formula & space group & system & functional & remark & result \\
\hline
ordered InP0.75As0.25 & #38 & neutral vacancy on the In sublattice (V_In) (next to 1 As and 3 P), 32-atom cell & PW91 & - & computed widest band gap in the vicinity of the Fermi level 0.423 eV; computed HOMO-LUMO energy gap ΔEHL 0.000 eV \\
Sn2Rb2O3 & #166 & substitutional Na on the Rb site (Na_Rb) (site 1 of 2), 1 in 8 & PBE & - & computed widest band gap in the vicinity of the Fermi level 1.563 eV; computed HOMO-LUMO energy gap ΔEHL 1.563 eV \\
CuNaSe & #129 & neutral vacancy on the Na sublattice (V_Na), 24-atom cell & PBE & - & computed widest band gap in the vicinity of the Fermi level 0.231 eV; computed HOMO-LUMO energy gap ΔEHL 0.000 eV \\
SnHfS4 & #164 & neutral S-on-Hf antisite defect (S_Hf), 24-atom cell & PBE0 & - & computed widest band gap in the vicinity of the Fermi level 2.754 eV; computed HOMO-LUMO energy gap ΔEHL 2.754 eV \\
ordered Si0.5Ge2.5N4 & #6 & neutral Cu interstitial (Cu_i), 28-atom cell & PBEsol & - & computed widest band gap in the vicinity of the Fermi level 1.573 eV; computed HOMO-LUMO energy gap ΔEHL 0.000 eV \\
Al3InPAs3 & #8 & substitutional Mg on the In site (Mg_In), 1 in 4 & PBEsol & - & computed widest band gap in the vicinity of the Fermi level 1.280 eV; computed HOMO-LUMO energy gap ΔEHL 0.000 eV \\
Al3InZn2O8 & #8 & substitutional Au on the Zn site (Au_Zn) (site 2 of 2), 1 in 4 & HSE06 & doubtful & computed widest band gap in the vicinity of the Fermi level 1.509 eV \\
Sn2HfSiO8 & #35 & substitutional Ga on the Sn site (Ga_Sn) (site 1 of 2), 1 in 8 & PBE & - & computed widest band gap in the vicinity of the Fermi level 2.089 eV; computed HOMO-LUMO energy gap ΔEHL 0.000 eV \\